With GGA-PBEsol, we obtain for the (11-20) face of N2SiZn (space group #166) (film thickness 8.5 Å) an IP of 5.33 eV.

With PW91, we obtain for the (101) surface of MnSi2 (space group I4/mcm) (5.4 Å film) (remark: doubtful) a work function Φ of 4.69 eV.

Calculations on HfRu2Zr (space group #225) with GGA-PBEsol yield a mean density of states in a window of roughly ±0.4 eV centred on E_F of 0.329 states/eV per atom.

Calculations on Pb4S4SeSn2Te (space group #5) with PET-OMat-S (machine-learned potential) yield a highest phonon frequency at q = 0 for the cell used in the calculation of 195.4 cm^-1.

With GGA-PBE, we obtain for the (11-20) face of GeSi3 (space group #160) (5.9 Å film with H-terminated surfaces) an IP of 4.82 eV.

Calculations on a neutral Ga vacancy (site 1 of 2) in GaAl2As3 (space group P3m1) (36-atom cell, from the pure elements) with GGA-PBE (remark: doubtful) yield a defect formation enthalpy ΔH_f of 3.28 eV.

With PBE+D3(BJ), we obtain for a 2D sheet of hexagonal GaS (4L) a cleaving energy of 0.30 J/m^2.

Calculations on platinum substituting for silver in AgAl5Ta2 (space group #123) (1-in-4 replacement) with r²SCAN yield a mean density of states in a window of roughly ±0.4 eV centred on E_F of 0.428 states/eV per atom.